DFT results

A loss peak (mostly the O-H stretch of OH bonded to Hf and Si) in the infrared difference spectrum (after less before, reacting groups only, field normal to the surface, 20 cm-1 line width) of the step O-Hf(OMe)3* → O-HfH(OMe)2* + H2C=O (earlier: Hf(OMe)4 monomer binds at O-H and loses OMe as MeOH) on α-cristobalite SiO2(101) slab bearing 4.9 single silanols (≡Si-OH) per square nanometer of surface (computational cell 1.6 nm² in area) was studied in r2SCAN+rVV10 (remark: such values missed their lab check in r2SCAN+rVV10; the product may have lower forms), where its harmonic wavenumber equals 3682 cm-1.